Calculated properties

formula & symmetry & system & theory & remark & result \\
\hline
In & Fm-3m & - & PBE & doubtful & mean Fermi velocity ⟨v_F⟩ 13.78 10⁵ m/s \\
GaTe & F-43m & - & LDA & - & electronic DOS in a window of about ±0.2 eV centered on the Fermi energy 0.891 states/eV per atom; mean Fermi velocity ⟨v_F⟩ 4.108 10⁵ m/s \\
Ni2LaBaO6 & P4/mmm & - & AM05 & - & electronic DOS in a window of about ±0.2 eV centered on the Fermi energy 0.875 states/eV per atom \\
ordered GeS0.25Se0.5Te0.25 & Pm & ε_[010] = +1%, uniaxial & rev-vdW-DF2 & - & longest center-to-vertex distance in the Se coordination polyhedron 2.629 Å; mean lateral strain ε_lat -0.398 % \\
Al4PAs3 & Amm2 & - & LDA & - & volume per atom 22.0 Å³/atom \\
ordered Sn0.125Si0.875 & P21/m & ε_[001] = -1.6%, uniaxial & LDA & - & longest center-to-vertex distance in the Sn coordination polyhedron 2.671 Å; mean lateral strain ε_lat 0.410 % \\
ordered Cu3CrO4Br0.5Cl0.5 & P4mm & - & PET-OMat-S (machine-learned potential) & - & lowest ω_opt(Γ) (< 0 if imaginary) -55.21 1/cm \\
AgIn2Sn2 & I4mm & - & PBEsol & - & formation enthalpy 0.00 eV/atom \\
SiC & P63/mmc & - & GFN1-xTB (tight binding) & - & E − E(Imm2) 392.6 meV per atom \\
CuCo5 & P-3m1 & (0001) in-plane biaxial strain of -0.8% & PBE & - & ε_⊥ (normal to the (0001) plane) 0.461 % \\
TiScLa2O6 & P4/mmm & - & PBEsol & doubtful & max. atomic spin moment m_s 0.000 Bohr magnetons \\
ordered Hg0.5Cd0.5S0.5Te0.5 & R3m & - & PBE & - & crystallographic density D_x 6.243 g/cc; mean nearest-neighbor separation 2.657 Å; cell length a 4.458 Å; lattice constant c 43.82 Å; average Cd-site bond length (4 nearest neighbors) 2.733 Å \\
Sb2Te3 & - & sheet & PET-MAD-S 1.6 (machine-learned potential) & without LO-TO splitting & maximum zone-center phonon frequency (no LO-TO splitting) 179 1/cm \\
Mn2Re2O7 & Fd-3m & - & PET-OMat-S (machine-learned potential) & - & lowest ω_opt(Γ) (< 0 if imaginary) -176.9 1/cm \\
fluorite-type CuAl2 & - & (111) in-plane biaxial strain of -0.5% & PBEsol & - & electronic DOS in a window of about ±0.2 eV centered on the Fermi energy 0.278 states/eV per atom; mean Fermi velocity ⟨v_F⟩ 11.34 10⁵ m/s; strain-induced change in total energy 0.508 meV per atom; average in-plane stress (σ_xx + σ_yy)/2 (tensile > 0) -0.993 GPa \\
cubic FeF3 & Pm-3m & (001) in-plane biaxial strain of +1.6% & LDA & - & total magnetic moment per atom 1.23 μB/atom \\